ωB97M-V//ωB97X-D3(BJ) gives the gas-phase dissociative electron attachment e⁻ + MoCl2(NCMe) → MoCl(NCMe)⁻ + Cl (NCMe: acetonitrile) (remark: not checked against measurements; spin-contaminated) a thermochemical threshold at 0 K of 3.51 eV.
B2GP-PLYP-D3(BJ)//ωB97X-D3(BJ) gives the gas-phase dissociative electron attachment e⁻ + GaMe2 → GaMe + CH3⁻ (remark: not checked against measurements) a thermochemical threshold at 0 K of 1.43 eV.
PBE0-D3(BJ)//ωB97X-D3(BJ) gives dissociative electron capture by gaseous SiFBr$_{2}$I to give SiBr$_{2}$I⁻ and atomic fluorine (remark: not checked against measurements) a thermochemical threshold at 0 K of 2.99 eV.
ωB97M-V//ωB97X-D3(BJ) gives dissociative electron capture by gaseous GeCl$_{2}$I$_{2}$ to give GeCl$_{2}$I⁻ and atomic iodine (remark: not checked against measurements) a thermochemical threshold at 0 K of -1.52 eV.
PBE0-D3(BJ)//ωB97X-D3(BJ) gives the gas-phase dissociative electron attachment e⁻ + InF(OH) → InF + OH⁻ (remark: not checked against measurements) a thermochemical threshold at 0 K of -0.09 eV.
B2GP-PLYP-D3(BJ)//ωB97X-D3(BJ) predicts that dissociative ionization of gas-phase InHBr$_{2}$ by electron impact to give InHBr⁺ + Br + 2e⁻ (remark: not checked against measurements) has a thermochemical threshold at 0 K of 10.62 eV.
r2SCAN-D4//ωB97X-D3(BJ) predicts that the gas-phase ion-pair formation e⁻ + Bi(NH2)3 → Bi(NH2)2⁺ + NH2⁻ + e⁻ (remark: not checked against measurements) has a thermochemical threshold at 0 K of 8.39 eV.
B2GP-PLYP-D3(BJ)//ωB97X-D3(BJ) gives the gas-phase dissociative electron attachment e⁻ + GaH2Et → GaHEt + H⁻ (remark: not checked against measurements) a thermochemical threshold at 0 K of 2.83 eV.
r2SCAN-D4//ωB97X-D3(BJ) gives the gas-phase ion-pair formation e⁻ + CF2=CH → CF2⁺ + CH⁻ + e⁻ (parent molecule: 2,2-difluorovinyl radical) (remark: not checked against measurements) a thermochemical threshold at 0 K of 14.86 eV.
B2GP-PLYP-D3(BJ)//ωB97X-D3(BJ) predicts that the gas-phase dissociative electron attachment e⁻ + SiMe2F(NHSiMe3) → SiMe2(NHSiMe3)⁻ + F (remark: not checked against measurements) has a thermochemical threshold at 0 K of 5.96 eV.
B2GP-PLYP-D3(BJ)//ωB97X-D3(BJ) gives the gas-phase dissociative electron attachment e⁻ + GeF2(OH) → GeF(OH) + F⁻ (remark: not checked against measurements) a thermochemical threshold at 0 K of -0.41 eV.
B2GP-PLYP-D3(BJ)//ωB97X-D3(BJ) predicts that the gas-phase dissociative ionization e⁻ + AlMe(AsH3) → AlMe + AsH3⁺ + 2 e⁻ (remark: not checked against measurements) has a thermochemical threshold at 0 K of 9.76 eV.
r2SCAN-D4//ωB97X-D3(BJ) predicts that the gas-phase dissociative ionization e⁻ + IrMeF2 → IrMeF⁺ (rearranged) + F + 2 e⁻ (remark: not checked against measurements) has a thermochemical threshold at 0 K of 13.12 eV.
r2SCAN-D4//ωB97X-D3(BJ) predicts that the gas-phase ion-pair formation e⁻ + IrMe(CO)4 → Ir(CO)4⁺ + CH3⁻ + e⁻ (remark: not checked against measurements) has a thermochemical threshold at 0 K of 9.41 eV.
ωB97M-V//ωB97X-D3(BJ) gives the gas-phase dissociative ionization e⁻ + GeH2(NCMe) → GeH2 + MeCN⁺ + 2 e⁻ (NCMe: acetonitrile) (remark: not checked against measurements) a thermochemical threshold at 0 K of 12.50 eV.
B2GP-PLYP-D3(BJ)//ωB97X-D3(BJ) gives dissociative electron attachment to gas-phase HfCl$_{3}$(NC$_{4}$H$_{8}$) producing HfCl$_{3}$⁻ and NC$_{4}$H$_{8}$ (ligand: pyrrolidino) (remark: not checked against measurements) a thermochemical threshold at 0 K of 3.01 eV.
B2GP-PLYP-D3(BJ)//ωB97X-D3(BJ) predicts that dissociative electron capture by NiF(OH) in the gas phase giving NiF + OH⁻ (remark: not checked against measurements) has a thermochemical threshold at 0 K of 1.95 eV.
PBE0-D3(BJ)//ωB97X-D3(BJ) predicts that the gas-phase EI fragmentation pathway C$_{2}$F$_{3}$Cl + e⁻ → CF$_{2}$CCl + F⁺ + 2e⁻ (parent molecule: chlorotrifluoroethylene) has a thermochemical threshold at 0 K of 22.38 eV.
B2GP-PLYP-D3(BJ)//ωB97X-D3(BJ) gives the gas-phase electron-impact dissociative ionization e + ZrCl(NH$_{2}$)$_{3}$ → ZrCl(NH$_{2}$)$_{2}$⁺ + NH$_{2}$ + 2e (remark: not checked against measurements) a thermochemical threshold at 0 K of 10.69 eV.
ωB97M-V//ωB97X-D3(BJ) gives the gas-phase ion-pair formation e⁻ + WCl5(OMe2) → WCl5⁻ + Me2O⁺ + e⁻ (remark: not checked against measurements) a thermochemical threshold at 0 K of 7.00 eV.
PBE0-D3(BJ)//ωB97X-D3(BJ) gives the gas-phase dissociative electron attachment e⁻ + SnMe2(OMe)2 → SnMe(OMe)2 + CH3⁻ (remark: not checked against measurements) a thermochemical threshold at 0 K of 2.85 eV.
CCSD(T)//ωB97X-D3(BJ) gives the gas-phase EI fragmentation pathway NiCl$_{2}$(OH$_{2}$) + e⁻ → NiCl(OH$_{2}$) + Cl⁺ + 2e⁻ (remark: not checked against measurements) a thermochemical threshold at 0 K of 16.15 eV.
r2SCAN-D4//ωB97X-D3(BJ) predicts that the gas-phase electron-impact dissociative ionization e + HfCl$_{4}$(AsH$_{3}$) → HfCl$_{4}$⁺ + AsH$_{3}$ + 2e (remark: not checked against measurements) has a thermochemical threshold at 0 K of 11.45 eV.
ωB97M-V//ωB97X-D3(BJ) predicts that the gas-phase ion-pair formation e⁻ + SnF4(OMe2) → SnF3(OMe2)⁺ + F⁻ + e⁻ (remark: not checked against measurements) has a thermochemical threshold at 0 K of 9.13 eV.
PBE0-D3(BJ)//ωB97X-D3(BJ) predicts that the gas-phase dissociative electron attachment e⁻ + Mg(OH)(OtBu) → Mg(OH) + OtBu⁻ (remark: not checked against measurements) has a thermochemical threshold at 0 K of 2.20 eV.
PBE0-D3(BJ)//ωB97X-D3(BJ) gives dissociative ionization of gas-phase BOF by electron impact to give BO⁺ + F + 2e⁻ (remark: not checked against measurements) a thermochemical threshold at 0 K of 20.03 eV.
r2SCAN-D4//ωB97X-D3(BJ) predicts that the gas-phase dissociative ionization e⁻ + SiBr(OMe)3 → SiBr(OMe)2 + OCH3⁺ (rearranged) + 2 e⁻ (remark: not checked against measurements) has a thermochemical threshold at 0 K of 12.26 eV.
ωB97M-V//ωB97X-D3(BJ) gives dissociative ionization of gas-phase HOF by electron impact to give OH⁺ + F + 2e⁻ (remark: not checked against measurements) a thermochemical threshold at 0 K of 15.02 eV.
B2GP-PLYP-D3(BJ)//ωB97X-D3(BJ) gives the gas-phase dissociative ionization e⁻ + SeH(vinyl) → SeH⁺ + C2H3 + 2 e⁻ (remark: not checked against measurements) a thermochemical threshold at 0 K of 12.79 eV.
PBE0-D3(BJ)//ωB97X-D3(BJ) predicts that the dissociation of an isolated SnH$_{2}$(SiH$_{3}$) molecule into SnH(SiH$_{3}$) and H⁻ upon capture of a free electron (remark: not checked against measurements) has a thermochemical threshold at 0 K of 1.54 eV.
PBE0-D3(BJ)//ωB97X-D3(BJ) gives dissociative ionization of gas-phase ZrF$_{3}$(OH) by electron impact to give ZrF$_{2}$(OH)⁺ + F + 2e⁻ (remark: not checked against measurements) a thermochemical threshold at 0 K of 13.90 eV.
PBE0-D3(BJ)//ωB97X-D3(BJ) gives dissociative ionization of gas-phase GeCl$_{3}$(NSi$_{2}$H$_{6}$) by electron impact to give GeCl$_{2}$(NSi$_{2}$H$_{6}$)⁺ + Cl + 2e⁻ (remark: not checked against measurements) a thermochemical threshold at 0 K of 11.40 eV.